Simulation summary

Sc3Pd2Ga (space group P4/mmm) / GGA-PBEsol (remark: doubtful: the average over energy may be far from the value at the Fermi level itself, and can even change the other way) / electronic density of states near the Fermi level (within about 0.2 eV): 0.630 states/eV per atom
lanthanum orthoantimonate (space group C2/c, monoclinic) / GGA-PBEsol / Debye temperature Θ_D from the average sound velocity: 430.5 K